{"formula": "WO3", "sg": "P6cc", "case": "element: H", "xc": "the filling of voids (r²SCAN)", "moles of H atoms taken up per mole of host formula units": 0.17}